Within r2SCAN+rVV10, the reaction O-Al(iBu)2* + H → O-Al(iBu)* + isobutane (ligand's removal by a hydrogen atom; following O-H* + Al(iBu)3 → O-Al(iBu)2* + isobutane; the grafted Al is bonded to one O and one OH of the surface) on OH-terminated α-cristobalite SiO$_{2}$(101) with 4.9 OH nm⁻² as single silanols (A$_{cell}$ = 1.63 nm²) (remark: not checked against measurements) is found to have an energy of the separated products relative to the separated reactants of -0.88 eV, a reaction energy ΔE$_{r}$ before product desorption, referenced to the separated reactants of -1.18 eV and a volatile by-product desorption energy of 0.30 eV.

The H$_{\mathrm{i}}$-Ti$_{\mathrm{Hf}}$ complex in HfZrO$_{4}$ [Pc] (polar orthorhombic phase, Hf and Zr in alternate (001) planes, charge -2, spin 1/2, about C1 symmetry, nucleus: Ti with 7 O at 2.05 to 2.51 Å, part of the defect and with the most spin) was studied in DD-PBE0 on HSE06 geometries (remark: transition-metal guests' couplings missed their lab check; the orbital term is left out, and may be large), where its ⁴⁷Ti anisotropic hyperfine coupling b (A∥ = a + 2b) equals 17.2 MHz.

Within HISS + one-dimensional multiphonon theory with HSE06 coupling, As$_{\mathrm{O}}$ in monoclinic ZrO$_{2}$ (O sublattice position coordinated by 4 Zr atoms, mean separation 2.21 Å, total spin magnetization 0 μB (charge state +3), 1 μB (charge state +2), metastable state of the +2 defect) (remark: it has rearranged away from the named sites; one charge is never the lowest (negative U); from an extrapolated curve; near or past the s-wave limit, so it only shows fast capture; such values missed their lab check badly, and real capture can be far faster) is found to have a direct multiphonon electron capture cross-section at 300 K, charge state +3 of 8e-13 cm².

Be migration by the interstitial mechanism in cubic Sc2O3 [Ia-3] (path: the lowest for long-range travel, charge +2) was studied in hybrid DFT (HSE06) (remark: not checked against measurements), where its lowest eigenvalue of the saddle-point elastic dipole tensor relative to the orientation-averaged ground state (positive for lattice expansion) equals -12.8 eV, its middle principal value of the elastic dipole difference between the transition state and the orientational average of the ground state, positive for expansion equals -3.8 eV and its largest eigenvalue of ΔP$_{ij}$ = P$_{ij}$(saddle) − ⟨P$_{ij}$(ground state)⟩ averaged over orientations (positive for lattice expansion) equals -1.2 eV.